Calculated properties

Formula, Symmetry, Theory, Remark, Result
Ni₂RhRu, Cm, r2SCAN meta-GGA, -, Ni 3d PDOS at E_F (states/eV/Ni atom) 0.97; Ru 4d PDOS at E_F (states/eV/Ru atom) 1.08; Rh 4d PDOS at E_F (states/eV/Rh atom) 0.84
AlPt₅Zn₂, Pbam, r2SCAN meta-GGA, -, "hyperbolic window width 0.00 eV; mean ε2 over 800–2500 nm (interband only, no Drude term) 47"
Y3Zn4Sn2, C2/m, r2SCAN meta-GGA, -, average volume per atom 22.0 Å³/atom
NaNdSSe, R3m, HSE06 hybrid DFT, 4f levels left out, calculated VBM–CBM gap 2.70 eV
Ag₂S₂SeTe, Cc, r2SCAN+rVV10, -, "band-gap shift per unit pressure -268 meV/GPa; calculated slope of E_g versus the natural logarithm of volume 5.38 eV; calculated direct band gap deformation potential ∂E_g,dir/∂ln V 5.38 eV; bulk modulus −V(∂P/∂V) 20.0 GPa"
Cu₄In₈La, I4/mmm, r2SCAN meta-GGA, -, average volume per atom 20.3 Å³/atom
K₂Po₄RaSn, I4̄2m, r2SCAN shifted to the HSE06 gap + SOC, -, zero-frequency electronic refractive index 2.94; clamped-ion dielectric permittivity ε(∞) 8.67; real refractive index (589 nm) 2.24; optical birefringence (λ → ∞) 0.028; Δn(589 nm) 0.121; absorption threshold for vertical transitions at α = 1 μm⁻¹ 1.09 eV
NiPd3Se6, R3, HSE06 hybrid DFT, -, calculated VBM–CBM gap 0.00 eV
Ni2Pd6Cu3, P-1, r2SCAN meta-GGA, -, nearest-neighbour bond length d(Ni–Pd) 2.55 angstrom; nearest-neighbour bond length d(Pd–Cu) 2.56 angstrom
CrMoO₆U, P3̄1c, r2SCAN+U, -, E_VBM − E_VBM(opposite spin) 1.32 eV; width of the fully spin-polarized energy window above the CBM 0.15 eV
C₅Nb₅Ti, C2/m, r2SCAN meta-GGA, -, interband imaginary permittivity ε″ at 3 eV 14; interband imaginary permittivity ε″ at 5 eV 12
CsPbCoCl5, C2/c, r2SCAN+U+rVV10, -, electron DOS effective mass 7.9 m_0; effective density of states at the conduction band edge at 300 K 5.5e+20 cm⁻³; separation between the lowest conduction band and the next one of the same spin 0.01 eV; hole effective mass 1.9 m_0; valence band DOS mass 2.9 m_0; effective DOS N_v (T = 300 K) 1.2e+20 cm⁻³
AuBa₆N, P3̄1m, r2SCAN+rVV10, -, nearest-neighbour bond length d(Ba–N) 2.79 angstrom; nearest-neighbour bond length d(Ba–Au) 3.17 angstrom
Ba3CaMg, Pm-3m, r2SCAN meta-GGA, -, average volume per atom 51.8 Å³/atom
Y6AsP3Se2, C2/m, r2SCAN meta-GGA, -, bare conduction-electron plasma energy E_p 4.15 eV; lowest principal unscreened plasma frequency 3.94 eV; lowest plasmon excitation energy 1.37 eV; extent of the optically clear region above the plasmon energy 0.20 eV; solar absorptance at zero transmittance 61 %; T_vis of a 10 nm film 61 %
KOsH2Br8, P-1, HSE06 hybrid DFT, -, calculated VBM–CBM gap 1.62 eV
BrCGd₂, P6₃/mmc, r2SCAN meta-GGA, -, average QTAIM atomic volume of Gd 18.3 Å^3; average QTAIM atomic volume of C 19.4 Å^3; average QTAIM atomic volume of Br 30.3 Å^3
Y8GeSi3Se4, R-3m, r2SCAN meta-GGA, -, E_f -1.54 eV per atom
C₁₅H₁₄Cl₂N₂O₂, P1̄, r2SCAN+rVV10, -, electron DOS effective mass 2.7 m_0; effective density of states at the conduction band edge at 300 K 1.1e+20 cm⁻³; E_CB2 − E_CB1 0.13 eV; hole effective mass 9.2 m_0; valence band DOS mass 9.0 m_0; effective DOS N_v (T = 300 K) 6.8e+20 cm⁻³
AuP₈Pd₃, R3̄, r2SCAN meta-GGA, -, ρλ along the worst axis 25.1 ×10⁻¹⁶ Ω m²
C₂Fe₄GaZn, P6̄m2, r2SCAN meta-GGA, -, lightness (L*) 78; CIELAB red-green coordinate a* -1; CIELAB yellow-blue coordinate b* 2; chroma C* 2
Pd₅PtZn₆, Immm, r2SCAN meta-GGA, -, E_f -0.60 eV per atom
CaGeMg, P4/nmm, r2SCAN meta-GGA, -, average volume per atom 23.6 Å³/atom
NbRh4Pt2, P1, r2SCAN meta-GGA, -, average QTAIM atomic volume of Nb 11.6 Å^3; average QTAIM atomic volume of Rh 14.5 Å^3; average QTAIM atomic volume of Pt 16.4 Å^3
Cl₂I₄PuRb₂, C2/m, r2SCAN+U, -, magnitude of m_s(Pu) with SOC 3.85 μ_B
S₄Sn₅Te, C2/m, r2SCAN+rVV10, -, E_f -0.38 eV per atom
CsRbS, P4/nmm, r2SCAN+rVV10 shifted to the HSE06 gap, -, zero-frequency electronic refractive index 1.83; clamped-ion dielectric permittivity ε(∞) 3.35; real refractive index (589 nm) 1.91; optical birefringence (λ → ∞) 0.004; Δn(589 nm) 0.006; reciprocal dispersive power 13
AgAu₂CuMg₂Sc₂, P4̄m2, r2SCAN meta-GGA, -, Bader partial charge averaged over Sc sites 1.60 e; Bader partial charge averaged over Mg sites 1.57 e; Bader partial charge averaged over Cu sites -1.09 e; Bader partial charge averaged over Ag sites -1.12 e; Bader partial charge averaged over Au sites -2.07 e
Mg₃Ni₂Si₃, Cmcm, r2SCAN meta-GGA, -, Ni 3d PDOS at E_F (states/eV/Ni atom) 0.37; Si 3p PDOS at E_F (states/eV/Si atom) 0.44
Rb4Au2SbP, Amm2, r2SCAN+rVV10, -, average QTAIM atomic volume of Rb 29.8 Å^3; average QTAIM atomic volume of Au 34.1 Å^3; average QTAIM atomic volume of Sb 45.8 Å^3; average QTAIM atomic volume of P 35.9 Å^3
Gd₃O₆Sc, R3̄, r2SCAN meta-GGA, -, K/μ 2.43; compressional wave velocity 5.78 km/s; sound velocity v_T (shear mode) 2.98 km/s; mean sound speed 3.34 km/s; Debye temperature 406 K; glass limit of κ_lat 1.1 W m-1 K-1
Ag₂F₆NiZn, P1̄, r2SCAN+U, -, K/μ 5.90; compressional wave velocity 4.46 km/s; sound velocity v_T (shear mode) 1.66 km/s; mean sound speed 1.88 km/s; Debye temperature 243 K; glass limit of κ_lat 0.81 W m-1 K-1